{"compound": "InGaZnO₄ in the amorphous phase", "system": "O atom (bonded to 2 In, 1 Ga and 1 Zn; 3.03 Å from the defect) at interstitial H (charge -1; as a hydroxyl; nearest metals Ga at 2.2 Å, Zn at 2.3 Å, Ga at 2.7 Å, Ga at 2.7 Å and In at 3.0 Å)", "method": "LAK on r2SCAN geometries", "remark": "such values missed their lab check; a learned potential made the glass; metals trap two of the electrons, and in HSE06 such forms are almost never as stable as charge +1", "¹⁷O C_Q [MHz]": 1.71}